According to DD-PBE0, vacant O site in low-density amorphous InGaZnO<sub>4</sub> (mass density 5.53 g/cm³) (remark: a learned potential made the glass; not checked against measurements; in r2SCAN it would probably ionise first at most sites; a larger cell would probably lower r2SCAN's barrier at most sites) has a site-to-site standard deviation of the minimum single-hop vacancy migration barrier, q = 0 of 0.87 eV.